Computed values

monoclinic zirconium(IV) oxide [#14], O–O complex (Oᵢ–Oᵢ), charge +2, C1 symmetry, atom: the defect's O with the shorter distance to its nearest O, with 2 O and 2 Zr as neighbours / r²SCAN / on-site force constant along the stiffest axis (all other atoms fixed): 24.5 eV/Å² / self-force constant along the middle principal axis with the rest of the lattice frozen: 15.9 eV/Å² / on-site force constant along the softest direction (all other atoms fixed): 7.09 eV/Å²
amorphous Si3N4 with 4.3 NH2 and 4.3 NH per nm², Cl atom (bonded to Cl, and to N of the surface) of intact adsorbed Cl2, coverage 0.86 per nm² / r²SCAN on r²SCAN+rVV10 geometries (remark: one small patch, and a learned potential made the glass; the surface is metastable, as it has a lower form) / ground-state Bader charge of Cl: -0.02 e
Al2SiO5 on GaN(0001), Al atom (bonded to 5 O at 1.72 to 2.01 Å; 4.8 Å into the amorphous Al2SiO5 from the interface at the Ga face (0001) of GaN) in a stack / PBEsol ΔSCF on HSE06 geometries (remark: atoms' shifts narrowly missed their lab check; one small model of the interface; the frozen core made Al's shifts 12% off in test molecules) / Al 2p binding energy shift relative to the average inside the amorphous Al₂SiO₅: 0.03 eV / initial-state (IS) term of the Al 2p core-level shift (CLS) with the mean line inside the amorphous Al₂SiO₅ taken as zero: 0.06 eV / final-state (relaxation) component of the Al 2p chemical shift referenced to the mean peak position inside the amorphous Al₂SiO₅: -0.03 eV
reaction Mo(N(CH3)2)(NH)* → Mo(N(CH3)2)N* + H* on Mo/N-terminated β-Mo2N(001) / harmonic transition-state theory on rev-vdW-DF2 (remark: this method missed its lab check on barriers) / log10(kf/s⁻¹) at 200 °C: 1.4 / log10(kf/s⁻¹) at 300 °C: 3.4 / log10(kf/s⁻¹) at 400 °C: 4.9 / log₁₀(k_−1/s⁻¹), reverse step, per site with θ = 1 for each reacting adsorbate, T = 300 °C: 3.6
amorphous InGaZnO4 (cooled at 270 K/ps), In atom (bonded to 5 O; to 6 O without the defect; 2.12 Å from the defect) at an O vacancy (charge +2; the missing O was bonded to 1 In, 1 Ga and 1 Zn; nearest metals Zn at 1.7 Å, In at 2.1 Å, Ga at 2.9 Å, Zn at 3.2 Å and Zn at 3.5 Å) / LAK on r²SCAN geometries (remark: such values missed their lab check, which had only other elements; a learned potential made the glass; includes a lasting rearrangement of the glass) / nuclear quadrupole interaction constant C_Q(¹¹⁵In): 166 MHz
RuF4 adsorbed on Al-terminated RuAl(100) / detailed balance with unit sticking on rev-vdW-DF2 (remark: this method missed its lab check on binding energies) / common logarithm of the desorption rate coefficient k_des in s⁻¹ at 200 °C: -69.5 / common logarithm of the desorption rate coefficient k_des in s⁻¹ at 300 °C: -54.1 / common logarithm of the desorption rate coefficient k_des in s⁻¹ at 400 °C: -43.3
the aqueous cleavage of the Si-H bond of Si(OSiH3)3-H (a cluster model of silicon's native oxide) by water, 3 further explicit waters, in pure water, associative path / PBE0-D3(BJ)/SMD//B3LYP-D4 (remark: this method missed its lab check) / Gibbs free energy of association of the separated reactants into the reactant complex at 25 °C: 27.7 kJ mol⁻¹ / ΔG(separated reactants → TS1) for Si-O formation with 2 H transfers at 25 °C: 85.4 kJ mol⁻¹ / ΔG(separated reactants → intermediate adduct) at 25 °C: 76.7 kJ mol⁻¹ / Gibbs energy change from the separated reactants to transition state 2 (Si–H bond scission accompanied by hydrogen transfer) at 25 °C: 102.8 kJ mol⁻¹ / relative Gibbs energy of the post-reaction complex (25 °C, separated reactants as zero): -60.6 kJ mol⁻¹
fluorite-type CoSi2 [Fm-3m], Pt on Co's site / GGA-PBEsol (remark: not checked against measurements) / one third of the trace of the isotropic elastic dipole tensor, Tr(P)/3 (positive if the defect expands the lattice): 10.9 eV